First-principles data

- Nb4VO5 (P4/mmm): GGA-PBEsol (remark: the magnetic order is undecided) net magnetization 0.02 Bohr magnetons per atom
- tetragonal MgCoIn2 (P42/mnm, no. 136): GGA-PBEsol net magnetization 0.00 Bohr magnetons per atom
- rhombohedral Sn3Si2O(PO4)6 (R-3, no. 148): r²SCAN net magnetization 0.00 Bohr magnetons per atom
- P2O5 (Pnma): r²SCAN net magnetization 0.00 Bohr magnetons per atom
- orthorhombic CuCdAl3Sb2Te3 (Imm2, no. 44): r²SCAN+rVV10 net magnetization 0.00 Bohr magnetons per atom
- monoclinic SrYNiH5 (P21/m, no. 11): r²SCAN net magnetization 0.00 Bohr magnetons per atom
- orthorhombic Mg3B5C (Amm2, no. 38): r²SCAN net magnetization 0.00 Bohr magnetons per atom
- Li5SiSb4 (P4/m): r²SCAN net magnetization 0.00 Bohr magnetons per atom
- rhombohedral Cs6ZnTl6Sn6 (R-3, no. 148): GGA-PBEsol net magnetization 0.00 Bohr magnetons per atom
- hexagonal Mg3SiB4 (P-6m2, no. 187): r²SCAN net magnetization 0.00 Bohr magnetons per atom
- NiPt3Si4 (P21/m): r²SCAN net magnetization 0.00 Bohr magnetons per atom
- tetragonal CuIn2PSe2 (I-4m2, no. 119): r²SCAN net magnetization 0.00 Bohr magnetons per atom